According to PBEsol, TaRuCo2 (space group No. 123) has a density of states within about 0.4 eV of the Fermi energy of 1.065 states/eV per atom. At the revTPSS level, WMoS4 (space group No. 65) shows a density of states within about 0.4 eV of the Fermi energy of 0.596 states/eV per atom. At the PBEsol level, zinc-blende SnGe shows a density of states within about 0.4 eV of the Fermi energy of 0.061 states/eV per atom. According to PBE, a neutral missing Nb atom (v_Nb) in Zr2NbMoN4 (space group No. 25) (32-atom host supercell) has a density of states within about 0.4 eV of the Fermi energy of 0.341 states/eV per atom.